Computed values

Formula & Space group & System & Functional & Remark & Surface formation energy [J/m^2] \\
\hline
ordered Cd₀.₅Hg₀.₅S & No. 26 & (010) face, d_slab = 7.2 Å & PET-OMat-S (machine-learned potential) & - & 0.16 \\
Ag₂Cu₇ & No. 148 & (112̄0) face, d_slab = 6.8 Å & HSE06 hybrid DFT & doubtful: it includes the strain energy of another functional's geometry & 1.21 \\